Simulation summary

formula, system, theory, remark, min. Al-Cl bond distance [Å], longest Al–Cl bond [Å], d_min(Al_ads–Cu_surf) [Å], maximum Al–Cu bond distance to the substrate [Å], height relative to the topmost heavy atom of the surface before adsorption [Å]
clean Cu(111), "Al atom (bonded to 3 Cl, and to 3 Cu of the surface) of intact adsorbed Al2Cl6, 1.14 nm⁻² coverage", r2SCAN+rVV10, "partly dissociated, with a bond stretched by over 18%; at best metastable, as a reacted form is lower", 2.18, 2.34, 2.50, 2.62, 2.1